According to rVV10, trigonal GeBi3InTe7 [#156] (pressurized to 3 GPa) has a change in volume of -6.715 %. According to PBE+D3(BJ), AlB2N3 [P-6m2] (at 6 GPa) (remark: doubtful) has a change in volume of -13.02 %. At the PBEsol level, tetragonal GeSi5 [#119] (pressurized to 1 GPa) shows a change in volume of -1.080 %. According to PBE, YZrS2 [R-3m] (at 12 GPa) has a change in volume of -8.481 %. At the rev-vdW-DF2 level, hexagonal ReSSe [#186] (pressurized to 4 GPa) shows a change in volume of -6.381 %. At the PBE level, tetragonal La2FeAlO6 [#123] (pressurized to 3 GPa) shows a change in volume of -1.501 %. According to PBEsol, rhombohedral TiCrN2 [#166] (pressurized to 6 GPa) has a change in volume of -1.953 %. According to rev-vdW-DF2, Sc2Ge2Te5 [P-3m1] (at 4 GPa) has a change in volume of -8.079 %.